DFT results

| formula | symmetry | functional | mean electron effective mass [electron masses] |
|---|---|---|---|
| ordered Mg₀.₅Cd₀.₅Te | R3m, rhombohedral | r²SCAN+rVV10 | 0.15 |
| Cs₃F₆K₂Rb | C2/m, monoclinic | r²SCAN | 0.46 |
| FO₄PV | P1̄, triclinic | r²SCAN+U | 3.10 |
| Mn(N2H4)(SO4) | Pccn | r²SCAN | 32.00 |
| Ca₂IrMgO₆ | C2/m, monoclinic | r²SCAN | 1.20 |
| B₂LaO₆Sc | R3̄, rhombohedral | r²SCAN | 8.20 |
| CsS₃SmSn | P2₁/m, monoclinic | r²SCAN+rVV10 | 0.53 |
| C₁₂H₈Cl₂CoN₄S₂ | P1̄, triclinic | r²SCAN+rVV10 | 18.00 |
| Cu₆S₈Se₄Sn₃Zn₃ | Cm, monoclinic | r²SCAN | 0.10 |
| Li₂NpTe₄Y | P2/m, monoclinic | r²SCAN+rVV10 | 0.42 |
| O₄RbRe | I4₁/a, tetragonal | r²SCAN | 3.20 |
| Cu₂NaO₂ | Pnma, orthorhombic | r²SCAN | 19.00 |